Simulation summary

| Crystal | Space group | Theory | Result |
|---|---|---|---|
| monoclinic IrO6W | P2_1/c | r2SCAN | average phonon frequency 393 cm⁻¹; Debye temp. (from avg. phonon frequency) 753 K; widest gap in the phonon density of states 162 cm⁻¹; phonon zero-point energy EZP 73.0 meV atom⁻¹; cv at 298 K 0.310 J/(g K) |
| Ag2P2O7 | C2/c | r2SCAN | Ag phonon band center 142 cm⁻¹; P phonon band center 606 cm⁻¹; O phonon band center 500 cm⁻¹ |
| monoclinic Ca2Li4MgN6Si2 | C2/m | r2SCAN | Li phonon band center 431 cm⁻¹; Ca phonon band center 245 cm⁻¹; Mg phonon band center 277 cm⁻¹; Si phonon band center 512 cm⁻¹; N phonon band center 522 cm⁻¹ |
| YMoN3 | Pmc21 | r2SCAN | Y phonon band center 169 cm⁻¹; Mo phonon band center 265 cm⁻¹; N phonon band center 500 cm⁻¹ |
| orthorhombic AgBaErSe3 | Cmcm | r²SCAN+rVV10 | Ag phonon band center 94 cm⁻¹; Ba phonon band center 81 cm⁻¹; Er phonon band center 94 cm⁻¹; Se phonon band center 137 cm⁻¹ |
| trigonal Al2Cs2O7Sb2 | P-3m1 | r2SCAN | Cs phonon band center 73 cm⁻¹; Al phonon band center 478 cm⁻¹; Sb phonon band center 166 cm⁻¹; O phonon band center 437 cm⁻¹ |
| orthorhombic AlCo2O4 | Imma | r²SCAN+U | Co phonon band center 289 cm⁻¹; Al phonon band center 427 cm⁻¹; O phonon band center 524 cm⁻¹ |
| SrZrO3 | Pnma | r2SCAN | Sr phonon band center 129 cm⁻¹; Zr phonon band center 232 cm⁻¹; O phonon band center 380 cm⁻¹ |